First-principles data

Crystal	Space group	Method	Result
Zr3Ni4Ge2	No. 189	r2SCAN meta-GGA	electrons per atom (filled shells, Zr 4d) 3.1; band centre from the Fermi level (filled shells, Zr 4d) -2.51 eV; electrons per atom (filled shells, Ni 3d) 8.8; band centre from the Fermi level (filled shells, Ni 3d) -2.16 eV; electrons per atom (filled shells, Ge 4s) 1.3; band centre from the Fermi level (filled shells, Ge 4s) -9.31 eV
LuTa3O9	No. 62	r2SCAN meta-GGA	electrons per atom (filled shells, O 2p) 4.9; band centre from the valence band top (filled shells, O 2p) -2.89 eV
Mg2Zn2Sn	Cmmm	r2SCAN meta-GGA	electrons per atom (filled shells, Zn 3d) 10; band centre from the Fermi level (filled shells, Zn 3d) -7.81 eV; electrons per atom (filled shells, Sn 5s) 1.8; band centre from the Fermi level (filled shells, Sn 5s) -7.49 eV; electrons per atom (filled shells, Sn 5p) 3.7; band centre from the Fermi level (filled shells, Sn 5p) -3.16 eV
NaPaBr6	C2/m	r2SCAN+rVV10	electrons per atom (filled shells, Pa 6d) 2.6; electrons per atom (filled shells, Pa 5f) 1.6; band centre from the valence band top (filled shells, Pa 5f) -0.94 eV; electrons per atom (filled shells, Br 4p) 5.2; band centre from the valence band top (filled shells, Br 4p) -1.24 eV
SrZnSbH	No. 129	r2SCAN meta-GGA	electrons per atom (filled shells, Zn 3d) 10; band centre from the Fermi level (filled shells, Zn 3d) -7.63 eV; electrons per atom (filled shells, Sb 5s) 1.8; band centre from the Fermi level (filled shells, Sb 5s) -9.32 eV; electrons per atom (filled shells, Sb 5p) 4.7; band centre from the Fermi level (filled shells, Sb 5p) -2.51 eV
Co2NiPtAl4	R-3m	r2SCAN meta-GGA	electrons per atom (filled shells, Co 3d) 8.0; band centre from the Fermi level (filled shells, Co 3d) -2.26 eV; electrons per atom (filled shells, Ni 3d) 8.9; band centre from the Fermi level (filled shells, Ni 3d) -2.66 eV; electrons per atom (filled shells, Pt 5d) 9.0; band centre from the Fermi level (filled shells, Pt 5d) -4.97 eV
CoSnSb	No. 31	r2SCAN meta-GGA	electrons per atom (filled shells, Sb 5s) 1.7; band centre from the Fermi level (filled shells, Sb 5s) -9.28 eV; electrons per atom (filled shells, Sb 5p) 3.3; band centre from the Fermi level (filled shells, Sb 5p) -3.23 eV
AuGe(PO4)2	No. 12	r2SCAN meta-GGA	electrons per atom (filled shells, P 3p) 1.1; band centre from the valence band top (filled shells, P 3p) -6.07 eV; electrons per atom (filled shells, O 2p) 5.0; band centre from the valence band top (filled shells, O 2p) -3.77 eV
Ba5Ga2Sb	I4/mcm	r2SCAN meta-GGA	electrons per atom (filled shells, Ba 5p) 6.0; band centre from the Fermi level (filled shells, Ba 5p) -14.41 eV; electrons per atom (filled shells, Ga 4s) 1.5; band centre from the Fermi level (filled shells, Ga 4s) -5.58 eV; electrons per atom (filled shells, Ga 4p) 3.1; band centre from the Fermi level (filled shells, Ga 4p) -1.09 eV
K3PaNp2O9	No. 5	r2SCAN+U	electrons per atom (filled shells, Np 6d) 1.6; band centre from the valence band top (filled shells, Np 6d) -3.79 eV; electrons per atom (filled shells, Np 5f) 3.6; band centre from the valence band top (filled shells, Np 5f) -1.61 eV; electrons per atom (filled shells, O 2p) 4.7; band centre from the valence band top (filled shells, O 2p) -2.84 eV
Y2SiO4Se	No. 57	r2SCAN meta-GGA	electrons per atom (filled shells, Se 4p) 4.8; band centre from the valence band top (filled shells, Se 4p) -1.80 eV
MgHf3Pd4	No. 123	r2SCAN meta-GGA	electrons per atom (filled shells, Hf 5d) 2.9; band centre from the Fermi level (filled shells, Hf 5d) -2.87 eV; electrons per atom (filled shells, Pd 4d) 9.2; band centre from the Fermi level (filled shells, Pd 4d) -3.96 eV
Sc2Zn6Sn3	No. 189	r2SCAN meta-GGA	electrons per atom (filled shells, Sn 5p) 3.8; band centre from the Fermi level (filled shells, Sn 5p) -3.30 eV
Ti3GeO7	No. 11	r2SCAN+U	electrons per atom (filled shells, Ti 3d) 1.9; band centre from the valence band top (filled shells, Ti 3d) -4.11 eV; electrons per atom (filled shells, Ge 4s) 1.7; band centre from the valence band top (filled shells, Ge 4s) -4.61 eV; electrons per atom (filled shells, Ge 4p) 1.1; band centre from the valence band top (filled shells, Ge 4p) -3.32 eV
RbNiTc2O8	C2/m	r2SCAN+U	electrons per atom (filled shells, O 2p) 4.8; band centre from the Fermi level (filled shells, O 2p) -5.35 eV
AgVWO6	No. 163	r2SCAN meta-GGA	electrons per atom (filled shells, O 2p) 4.8; band centre from the valence band top (filled shells, O 2p) -4.03 eV
TlNCl	No. 71	r2SCAN+rVV10	electrons per atom (filled shells, Tl 6s) 1.9; band centre from the valence band top (filled shells, Tl 6s) -3.06 eV; electrons per atom (filled shells, Tl 6p) 0.6; band centre from the valence band top (filled shells, Tl 6p) -1.97 eV; electrons per atom (filled shells, N 2p) 3.0; band centre from the valence band top (filled shells, N 2p) -6.16 eV
Nb4ZnSnC2	No. 187	r2SCAN meta-GGA	electrons per atom (filled shells, Nb 4d) 4.2; band centre from the Fermi level (filled shells, Nb 4d) -3.13 eV; electrons per atom (filled shells, Zn 3d) 9.9; band centre from the Fermi level (filled shells, Zn 3d) -6.96 eV; electrons per atom (filled shells, Sn 5s) 1.3; band centre from the Fermi level (filled shells, Sn 5s) -8.20 eV
NbV2Ga2	No. 127	r2SCAN meta-GGA	electrons per atom (filled shells, Ga 4p) 2.4; band centre from the Fermi level (filled shells, Ga 4p) -3.01 eV
Pb2In3SbS8	No. 160	r2SCAN+rVV10	electrons per atom (filled shells, Sb 5s) 1.8; band centre from the valence band top (filled shells, Sb 5s) -8.61 eV; electrons per atom (filled shells, Sb 5p) 2.5; electrons per atom (filled shells, S 3p) 4.7; band centre from the valence band top (filled shells, S 3p) -2.44 eV
LaScIr4	No. 216	r2SCAN meta-GGA	electrons per atom (filled shells, Ir 5d) 7.9; band centre from the Fermi level (filled shells, Ir 5d) -2.92 eV
Hg2V3Br8	No. 12	r2SCAN+U+rVV10	electrons per atom (filled shells, Hg 5d) 10; band centre from the Fermi level (filled shells, Hg 5d) -4.51 eV; electrons per atom (filled shells, V 3d) 3.5; band centre from the Fermi level (filled shells, V 3d) -1.98 eV; electrons per atom (filled shells, Br 4p) 5.4; band centre from the Fermi level (filled shells, Br 4p) -3.21 eV
Ba6As3S	P21/c	r2SCAN+rVV10	electrons per atom (filled shells, S 3p) 5.5; band centre from the Fermi level (filled shells, S 3p) -3.82 eV
MgV3O(PO4)3	No. 4	r2SCAN+U	electrons per atom (filled shells, V 3d) 3.1; band centre from the valence band top (filled shells, V 3d) -2.51 eV; electrons per atom (filled shells, P 3p) 1.0; band centre from the valence band top (filled shells, P 3p) -7.29 eV; electrons per atom (filled shells, O 2p) 5.1; band centre from the valence band top (filled shells, O 2p) -5.00 eV
Ru2SbTe3	Pm	r2SCAN meta-GGA	electrons per atom (filled shells, Ru 4d) 7.5; band centre from the Fermi level (filled shells, Ru 4d) -2.12 eV; electrons per atom (filled shells, Sb 5s) 1.7; band centre from the Fermi level (filled shells, Sb 5s) -9.26 eV; electrons per atom (filled shells, Sb 5p) 3.2; band centre from the Fermi level (filled shells, Sb 5p) -3.06 eV
PdPt2Cu	P4/mmm	r2SCAN meta-GGA	electrons per atom (filled shells, Pd 4d) 9.2; band centre from the Fermi level (filled shells, Pd 4d) -2.74 eV; electrons per atom (filled shells, Pt 5d) 9.0; band centre from the Fermi level (filled shells, Pt 5d) -3.07 eV; electrons per atom (filled shells, Cu 3d) 9.7; band centre from the Fermi level (filled shells, Cu 3d) -2.43 eV
Sc6MgZn5	Immm	r2SCAN meta-GGA	electrons per atom (filled shells, Sc 3d) 2.1; band centre from the Fermi level (filled shells, Sc 3d) -1.44 eV; electrons per atom (filled shells, Zn 3d) 9.9; band centre from the Fermi level (filled shells, Zn 3d) -7.16 eV
Ba4PdAg3	No. 25	r2SCAN meta-GGA	electrons per atom (filled shells, Ba 5p) 6.0; band centre from the Fermi level (filled shells, Ba 5p) -14.37 eV; electrons per atom (filled shells, Pd 4d) 9.7; band centre from the Fermi level (filled shells, Pd 4d) -2.47 eV; electrons per atom (filled shells, Ag 4d) 9.9; band centre from the Fermi level (filled shells, Ag 4d) -5.00 eV
RbTl2Ni2F7	No. 139	r2SCAN+U	electrons per atom (filled shells, Ni 3d) 8.1; band centre from the valence band top (filled shells, Ni 3d) -2.12 eV; electrons per atom (filled shells, F 2p) 5.7; band centre from the valence band top (filled shells, F 2p) -2.96 eV
HfRh2Pt	No. 123	r2SCAN meta-GGA	electrons per atom (filled shells, Hf 5d) 2.9; band centre from the Fermi level (filled shells, Hf 5d) -3.16 eV; electrons per atom (filled shells, Rh 4d) 8.2; band centre from the Fermi level (filled shells, Rh 4d) -2.63 eV; electrons per atom (filled shells, Pt 5d) 8.8; band centre from the Fermi level (filled shells, Pt 5d) -3.83 eV
BaAg6In4	No. 174	r2SCAN meta-GGA	electrons per atom (filled shells, Ba 5p) 6.0; band centre from the Fermi level (filled shells, Ba 5p) -13.83 eV; electrons per atom (filled shells, Ag 4d) 9.8; band centre from the Fermi level (filled shells, Ag 4d) -5.05 eV; electrons per atom (filled shells, In 5s) 1.4; band centre from the Fermi level (filled shells, In 5s) -5.44 eV
SbO2F	No. 52	r2SCAN meta-GGA	electrons per atom (filled shells, Sb 5s) 0.7; band centre from the valence band top (filled shells, Sb 5s) -7.81 eV; electrons per atom (filled shells, Sb 5p) 1.0; band centre from the valence band top (filled shells, Sb 5p) -4.29 eV; electrons per atom (filled shells, O 2p) 4.9; band centre from the valence band top (filled shells, O 2p) -1.83 eV